First-principles data

In<sub>2</sub>AuLiTe<sub>4</sub> (space group #82); r2SCAN; net magnetic moment μ: 0.0 μ_B/atom
LaPdO3 (space group R-3c); r2SCAN (remark: the magnetic order is undecided); net magnetic moment μ: 0.1 μ_B/atom